When CPb₂Si (space group P6̄m2, hexagonal) is calculated with r2SCAN+rVV10, the ΔEf is 1.7 eV/atom. We ran GGA-PBEsol on Ru₂TaTi (space group P4/mmm, tetragonal) (biaxially strained by +0.5% in the (001) plane) and found that its average band velocity magnitude at EF is 3.116 10⁵ m/s, its strain energy Es is 0.621 meV atom⁻¹ and its mean biaxial stress (tension positive) is 0.979 GPa.